When Ba3Pt2O9 [R-3c, No. 167] is calculated with DFT-r2SCAN, the D(EF) with spin-orbit interaction is 0.46 per eV per atom.

When YbOsB2 [Pnma] is calculated with DFT-r2SCAN, the D(EF) with spin-orbit interaction is 0.54 per eV per atom.

When Nb2PtAu [P4/mmm, No. 123] is calculated with DFT-r2SCAN, the D(EF) with spin-orbit interaction is 0.65 per eV per atom.

When SrLa3Sb3 [P213, No. 198] is calculated with r²SCAN+rVV10, the D(EF) with spin-orbit interaction is 0.65 per eV per atom.